First-principles data

Formula  Case  Theory  Remark  Single-point removal energy of neutral SiF with no geometry optimization [eV]
F/Si(100) at a coverage of 6.8 nm⁻² (substrate initially bare with p(2×2) buckled dimers)  recoil ejection of SiF from the surface, SiF group with 3 Si–Si bonds to the solid and its Si at 1.51 Å below the outermost atom, launched as a whole along the outward normal, 1.18 nm² surface cell, T = 0 K  HSE06 on r2SCAN geometries  the same calculation in r2SCAN missed its lab check on differences between elements' cohesive energies  6.42